{"compound": "SnMgSTe", "space_group": "Amm2", "method": "MS-B86bl", "volume per atom [Å3/atom]": 26.9}
{"compound": "COS", "space_group": "R3m", "method": "MACE-MPA-0+D3(BJ) (machine-learned potential)", "volume per atom [Å3/atom]": 23.2}
{"compound": "silver molybdenum bromide Ag2MoBr6", "space_group": "R-3", "system": "-0.5% strain applied along the [11-20] axis", "method": "rev-vdW-DF2", "electronic density of states near the Fermi level (within about 0.2 eV) [states/eV per atom]": 0.522, "spin polarization P close to the Fermi level [%]": 99.86, "maximum site-projected spin moment [μ_B]": 1.776, "strain energy [meV per atom]": 0.074, "uniaxial tensile stress (negative in compression) [GPa]": -0.130}
{"compound": "bismuth lead oxide Bi2Pb2O7", "space_group": "Fd-3m", "method": "DFT-HSE06", "volume per atom [Å3/atom]": 14.6}
{"compound": "SnS2", "system": "sheet, +1% biaxial strain in its plane", "method": "DFT (LDA)", "electron affinity (EA) [eV]": 5.47}
{"compound": "cobalt platinum germanide CoPt7Ge4", "space_group": "Pm", "method": "DFT-PBEsol", "shortest Pt–neighbor distance in the first coordination shell [Å]": 2.444, "maximum distance from Pt to its first-shell neighbors [Å]": 3.217}
{"compound": "CaGe3Te4", "space_group": "Pm", "method": "evGW0@r2SCAN", "calculated bandgap energy [eV]": 0.73}
{"compound": "titanium chromium phosphide TiCrP8", "space_group": "C2", "method": "LAK", "electronic density of states near the Fermi level (within about 0.2 eV) [states/eV per atom]": 0.327, "spin polarization P close to the Fermi level [%]": -55.22, "maximum site-projected spin moment [μ_B]": 1.776}
{"compound": "tantalum tungsten molybdenum nitride Ta2WMoN4", "space_group": "P3m1", "system": "under an applied pressure of 2 GPa", "method": "TPSS", "calculated bandgap energy [eV]": 0.00}
{"compound": "FeV2S6", "space_group": "C2/m", "system": "+2% uniaxial strain along [010]", "method": "r2SCAN+D3(BJ)", "a [Å]": 14.75, "unit-cell parameter b [Å]": 3.245, "unit-cell parameter c [Å]": 6.816, "D_calc [g cm⁻³]": 3.794, "average nearest-neighbour interatomic distance [Å]": 2.248, "shortest V–neighbor distance in the first coordination shell [Å]": 2.169}
{"compound": "gold scandium telluride AuScTe2", "space_group": "I-42d", "method": "SCAN", "remark": "doubtful: it includes the strain energy of another functional's geometry", "ΔHf [eV per atom]": -0.69}
{"compound": "TlCuSe", "space_group": "P63/mmc", "method": "MS2", "volume per atom [Å3/atom]": 22.9}